Computed values

compound  symmetry  functional  G_VRH [GPa]  modulus of elasticity (Hill average) [GPa]  elastic constant C11 [GPa]  elastic constant C12 [GPa]  elastic constant C13 [GPa]  elastic constant C33 [GPa]
Ta2NbMo5  I4/mmm  PET-MAD-S 1.6 (machine-learned potential)  82.77  214.0  277.0  134.7  105.4  305.1